Computed values

At the r²SCAN level, an O atom (bonded to 2 In and 1 Ga; 2.86 Å from the defect) at an O vacancy holding two H (charge 0; as two H on metals; the missing O was bonded to 2 Ga and 1 Zn; nearest metals Ga at 1.9 Å, Zn at 2.1 Å, Ga at 2.2 Å, In at 3.4 Å and Ga at 3.7 Å) in low-density amorphous InGaZnO$_{4}$ (5.24 g/cm³) (remark: such values missed their lab check; a learned potential made the glass) shows a C_Q(¹⁷O) of 4.75 MHz and an EFG asymmetry parameter η of 0.78.